Within HSE06, an N dangling bond (backed by two Si) near the interface of Si3N4 on GaN(1-100) (1.5 Å into the amorphous Si3N4 from interface 1) (remark: one site in one model) is found to have a net magnetic moment (spin only) in charge state -1 of 0.00 μ_B, a closest-neighbor bond length of the N atom, to Si, charge state -1 of 1.601 Å and a net atomic charge on the N atom from IAO population analysis, charge state -1 of -1.19 e.

Within harmonic transition-state theory on optB88-vdW//rev-vdW-DF2, the reaction Ni(acac)2* + H* → Ni(acac)* + Hacac* on Ni/Si-terminated NiSi(111) precovered with 2.6 H per nm² (1.54 nm² cell, Hacac: acetylacetone (enol), acac: acetylacetonate) (remark: the same calculation in rev-vdW-DF2 missed its lab check on clean surfaces' barriers; the layer rearranges into a higher form than its reference, and a lower one may exist; the barrier may be far too high, as the path may not begin at the reactant's lowest pose; only an estimate, as no saddle converged; may be too fast, as any rise to the separated fragments isn't counted) is found to have a log₁₀(k_1/s⁻¹), forward step, per site with θ = 1 for each adsorbed reactant, T = 200 °C of -5.2, a log₁₀(k_1/s⁻¹), forward step, per site with θ = 1 for each adsorbed reactant, T = 300 °C of -2.2 and a log₁₀(k_1/s⁻¹), forward step, per site with θ = 1 for each adsorbed reactant, T = 400 °C of -0.1.

α-Ga2O3 (R-3c) doped with W on 3.12% of the Ga sites (1.3×10²¹ cm⁻³) (periodic charge-neutral dopants, lattice of the undoped crystal from r2SCAN, site point group 3, no spin-orbit coupling) was studied in HSE06 on r²SCAN geometries (remark: not checked against measurements; one dopant per cell can't show mixed charge states), where its number of itinerant carriers in the host bands per dopant equals 0.00.

The band of the O-H stretch of hydrogen-bonded OH bonded to Ga and In (one mode per cell) at the reacting site before the step O-H* + O-AlMe2* → (O)2AlMe* + CH4 (earlier: AlMe3 monomer binds at O-H and loses Me as CH4) on amorphous InGaZnO4 with 6.9 OH per nm² (1.2 nm² cell) was studied in r²SCAN+rVV10 (remark: not checked against measurements; one small patch, and a learned potential made the glass; noisy force constants), where its integrated IR absorption intensity per cell, polarised along the surface normal equals 9.6 km/mol.

An Ag atom occupying an In lattice site (AgIn) in InN was studied in DD-RSH-CAM, where its closest silver–nitrogen distance, charge state +2 equals 2.07 Å and its silver displacement from the lattice site in the +2 charge state equals 0.91 Å.

Within HISS, the nitrogen-vacancy–sulfur complex near the interface of Al2O3-capped GaN(0001) (d = 1.5 Å into GaN, interface 1: Ga-polar GaN(0001)/Al2O3) (remark: one site in one model; not checked against measurements) is found to have an energy cost of removing the bound S as a free atom with E_F at the conduction band edge of GaN of 4.09 eV.

an unsupported 8-cation-layer Hf0.5Zr0.5O2 (112) slab cleaved from the tetragonal P42/nmc phase (indexed with a = 3.6 Å, b = 3.6 Å, c = 5.2 Å, alternating Hf/Zr planes, -1.5% in-plane biaxial strain, unpassivated) was studied in r²SCAN+rVV10 (remark: not checked against measurements), where its surface stress f along the 4.99 Å cell axis (f > 0 for tension) equals -0.95 N/m and its absolute shear surface stress along the 4.99 Å lattice vector equals 0.02 N/m.

a Si dangling bond (backed by three Si) with N in place of the Si near the interface of SiO2 on Si0.75Ge0.25(001) strained to Si (0.8 Å into the Si0.75Ge0.25 from interface 2) was studied in TASK (remark: one site in one model; one charge is only metastable; the same calculation in HSE06 missed its lab check), where its E(0/-1) − E_V, with E_V of Si0.75Ge0.25 equals 0.99 eV and its E(-1/-2) − E_V, with E_V of Si0.75Ge0.25 equals 1.22 eV.

Within r²SCAN, Si on N's site next to Ti on Si's site in beta-Si3N4 (P63/m) (charge +2, Cs symmetry, local vibrational mode: the 2nd highest of 2, mostly of atoms other than the defect's Si, in a phonon gap) (remark: the ground state's spin is unsure; may lie within the host's longitudinal optical band) is found to have a fraction of the mode's kinetic energy on one N atom 1.94 Å from the defect Si atom of 0.62 and a fraction of the mode's kinetic energy on one N atom 1.67 Å from the defect Si atom of 0.05.

Cleavage through a sheet of Te on N sites in the (10-10) plane of AlN (P63mc) (wurtzite structure, 1.62 Te per nm² or 1 per 4 primitive cells of the plane, neutral cell, cut between atomic planes 1.79 Å apart, with Al and N outermost on both sides) was studied in r²SCAN, where its rigid separation energy in the large-separation limit equals 4.710 J/m2.

N on Te's site in ZnTe (F-43m) (charge -1, no free-carrier scattering) was studied in HSE06 (partly with r²SCAN force constants) + T-matrix and Boltzmann transport (remark: the same calculation in r2SCAN missed its lab check on dopants that give free carriers; the defect's scattering is probably a little low), where its k_L (300 K, defect conc. 1e17 cm⁻³) equals 17.9 W m-1 K-1, its k_L (300 K, defect conc. 1e18 cm⁻³) equals 17.8 W m-1 K-1, its κ_lat(300 K) at a defect concentration of 1×10¹⁹ cm⁻³ equals 16.9 W m-1 K-1, its lattice contribution to the thermal conductivity at 300 K with 1 × 10²⁰ defects per cm³ equals 12.4 W m-1 K-1 and its lattice thermal conductivity at 300 K for a defect concentration of 1 × 10²¹ cm⁻³ equals 5.11 W m-1 K-1.

Within rev-vdW-DF2, Ru(CH3NC(CH3)NCH2)(Me-amd)(CO)2 adsorbed on Al/Ru-terminated RuAl(110) (Me-amd: N,N'-dimethylacetamidinate) (remark: this method missed its lab check) is found to have a formation energy with Ru(s), CH4(g), NH3(g), H2O(g) and H2(g) as reference species of 8.74 eV.

A Mn atom occupying a Ti lattice site (MnTi) in TiSi2 (Cmcm, no. 63) (element-rich limits at μ_i = μ_i(pure element) or where a vacancy formation energy reaches zero, other compounds neglected) was studied in RPBE on r²SCAN geometries (remark: not checked against measurements), where its solution energy of Mn under Ti-rich conditions, relative to bulk Mn equals 1.69 eV and its solution energy of Mn under Si-rich conditions, relative to bulk Mn equals 0.31 eV.

An O atom (bonded to 3 In at 2.10 to 2.23 Å) in amorphous In-Zn-O with In:Zn = 5:1 (pristine structure from quench run 5) was studied in LAK on r²SCAN geometries (remark: such values missed their lab check; a learned potential made the glass), where its oxygen-17 quadrupolar coupling C_Q equals 4.74 MHz.

thermal ALD of PtSi on Si-terminated PtSi(011) (axes b < a < c) from Pt(CH3)3Cp, then SiH4 (doses: 10 Pa for 2 s then 100 Pa for 10 s, with 5 s purges) was studied in a mean-field microkinetic model on r²SCAN+rVV10//rev-vdW-DF2 (worse than guessing on published processes) (remark: this model missed its lab check; the model has no sink for the precursor's carbon, so any that stays limits growth; saturation is unsure, as dense layers rebuild the surface; no growth of PtSi; that may be false, as this functional puts deposition too far uphill), where its net Pt loading per cycle at T = 100 °C equals 0.00 atoms/nm², its net Si loading per cycle at T = 100 °C equals 0.00 atoms/nm², its net Pt loading per cycle at T = 200 °C equals 0.00 atoms/nm² and its net Si loading per cycle at T = 200 °C equals 0.00 atoms/nm².

polar o-HfO2 co-doped on the cation sublattice with Ba (6.25%) and W (6.25%) (σ = 0, single SQS configuration, Hf28Ba2W2O64) was studied in r²SCAN+rVV10 (remark: not checked against measurements; uncertain, as one strain is very soft), where its bulk modulus K (VRH) equals 186 GPa and its modulus of rigidity (Hill average) equals 96 GPa.